{"compound": "AlGa2NP2", "space_group": "Cm", "system": "point defect In_Ga (site 1 of 4), 1 in 12", "method": "rev-vdW-DF2", "remark": "doubtful: it includes the strain energy of another functional's geometry", "ΔE_sub [eV]": 0.4}
{"compound": "Al8Fe5", "space_group": "I-43m", "system": "point defect Ru_Fe (13-fold site), 1 in 10", "method": "MS1", "remark": "doubtful: it includes the strain energy of another functional's geometry", "ΔE_sub [eV]": -1.0}
{"compound": "CdAl4As4Se", "space_group": "R3m", "system": "S substituting for As (site 1 of 4), 1 in 16", "method": "PET-OMat-S (machine-learned potential)", "ΔE_sub [eV]": -0.3}
{"compound": "NaAg2AlF6", "space_group": "R-3", "system": "Pb substituting for Na, 1 in 4", "method": "OFR2", "remark": "doubtful: it includes the strain energy of another functional's geometry", "ΔE_sub [eV]": 3.1}
{"compound": "antiferrodistortive TiSrO3", "system": "point defect Pd_Ti, 1 in 8", "method": "HSE06", "remark": "doubtful: it includes the strain energy of another functional's geometry", "ΔE_sub [eV]": 9.3}
{"compound": "Al2Cu8AgPt", "space_group": "P1", "system": "point defect In_Ag, 1 in 4", "method": "LDA", "remark": "doubtful: it includes the strain energy of another functional's geometry", "ΔE_sub [eV]": 0.1}
{"compound": "BiCa2S", "space_group": "R-3m", "system": "point defect P_S, 1 in 7", "method": "MACE-MPA-0 (machine-learned potential)", "ΔE_sub [eV]": 1.3}
{"compound": "InMn8Nb3", "space_group": "P3m1", "system": "point defect W_Nb (next to 1 In, 12 Mn and 3 Nb), 1 in 9", "method": "PBEsol", "ΔE_sub [eV]": 0.4}
{"compound": "CoZr2", "space_group": "I4/mcm", "system": "point defect Sc_Zr, 1 in 16", "method": "PET-OMAD-S (machine-learned potential)", "ΔE_sub [eV]": 0.1}
{"compound": "VYO4", "space_group": "I41/amd", "system": "point defect Nb_Y, 1 in 6", "method": "HSE06", "remark": "doubtful: it includes the strain energy of another functional's geometry", "ΔE_sub [eV]": 5.6}
{"compound": "Zr2Al2Si2C5", "space_group": "R-3m", "system": "Ge substituting for C (4-fold site), 1 in 15", "method": "LDA", "remark": "doubtful: it includes the strain energy of another functional's geometry", "ΔE_sub [eV]": 4.3}
{"compound": "PtK3H5", "space_group": "P4/mbm", "system": "point defect Au_Pt, 1 in 4", "method": "LDA", "remark": "doubtful: it includes the strain energy of another functional's geometry", "ΔE_sub [eV]": 2.3}
{"compound": "CaTiGe2O7", "space_group": "C2", "system": "P substituting for O (site 2 of 4), 1 in 21", "method": "r2SCAN+D3(BJ)-ATM", "remark": "doubtful: it includes the strain energy of another functional's geometry", "ΔE_sub [eV]": 6.2}
{"compound": "Pd3Fe", "space_group": "C2/m", "system": "point defect Ag_Pd (site 3 of 3), 1 in 24", "method": "TM", "remark": "doubtful: it includes the strain energy of another functional's geometry", "ΔE_sub [eV]": 0.4}
{"compound": "In3Pt2", "space_group": "P-3m1", "system": "point defect Ni_In (11-fold site), 1 in 18", "method": "r²SCAN", "remark": "doubtful", "ΔE_sub [eV]": 1.6}
{"compound": "CuPdSr2As2", "space_group": "P-6m2", "system": "point defect Ca_Sr, 1 in 8", "method": "HSE06", "ΔE_sub [eV]": 0.1}
{"compound": "Mg2SiO4", "space_group": "P-3m1", "system": "point defect Ga_Si, 1 in 6", "method": "HSE06", "ΔE_sub [eV]": 6.4}
{"compound": "Al2Ti6N", "space_group": "P-3m1", "system": "point defect Ge_Al, 1 in 6", "method": "r2SCAN+SOC", "ΔE_sub [eV]": -0.5}
{"compound": "Bi2RuNaO6", "space_group": "R3", "system": "point defect Se_O (3-fold site), 1 in 18", "method": "r²SCAN", "ΔE_sub [eV]": 2.7}
{"compound": "W2MgO6", "space_group": "Pmn21", "system": "point defect N_O (site 1 of 4), 1 in 24", "method": "r²SCAN", "ΔE_sub [eV]": 2.4}
{"compound": "chalcostibite CuSbS2", "system": "point defect Ru_Cu, 1 in 8", "method": "r2SCAN+rVV10", "remark": "doubtful: it includes the strain energy of another functional's geometry", "ΔE_sub [eV]": 1.9}
{"compound": "L12 Fe3Pt", "space_group": "Pm-3m", "system": "Au substituting for Pt, 1 in 8", "method": "MACE-MPA-0 (machine-learned potential)", "ΔE_sub [eV]": 0.9}
{"compound": "Bi2Ag2O2SSe", "space_group": "P4mm", "system": "point defect Cl_S, 1 in 4", "method": "r2SCAN+D3(BJ)-ATM", "ΔE_sub [eV]": 0.1}
{"compound": "Ga2In2BAs5", "space_group": "I-4m2", "system": "point defect Si_B, 1 in 5", "method": "LDA", "remark": "doubtful: it includes the strain energy of another functional's geometry", "ΔE_sub [eV]": -1.5}
{"compound": "anticotunnite Mg2Si", "system": "point defect Cu_Mg (12-fold site), 1 in 16", "method": "r²SCAN", "ΔE_sub [eV]": 0.3}
{"compound": "PtIn2", "space_group": "Fm-3m", "system": "Mo substituting for Pt, 1 in 8", "method": "HSE06", "remark": "doubtful", "ΔE_sub [eV]": 4.0}
{"compound": "CuBa", "space_group": "R-3m", "system": "point defect Sr_Ba, 1 in 14", "method": "BEEF-vdW", "remark": "doubtful: it includes the strain energy of another functional's geometry", "ΔE_sub [eV]": 0.0}
{"compound": "RhSbSe4", "system": "point defect As_Se (next to 1 Rh and 2 Sb) in a sheet, 1 in 24", "method": "HSE06", "remark": "doubtful: it includes the strain energy of another functional's geometry", "ΔE_sub [eV]": 1.6}
{"compound": "AuNbZr6", "space_group": "C2/m", "system": "point defect Ga_Au, 1 in 4", "method": "r²SCAN", "remark": "doubtful", "ΔE_sub [eV]": -0.3}
{"compound": "Ba3PAs", "space_group": "Cmmm", "system": "point defect Sn_As (4-fold site), 1 in 6", "method": "PBEsol", "remark": "doubtful: it relaxed to a cell whose proportions differ from the given one's by over 8%", "ΔE_sub [eV]": 1.4}
{"compound": "La4GePTe2", "space_group": "P2/m", "system": "point defect S_P, 1 in 4", "method": "LDA", "remark": "doubtful: it includes the strain energy of another functional's geometry", "ΔE_sub [eV]": -1.4}
{"compound": "PdSr3", "space_group": "Cmcm", "system": "point defect Hf_Sr (14-fold site), 1 in 18", "method": "r²SCAN", "ΔE_sub [eV]": 1.9}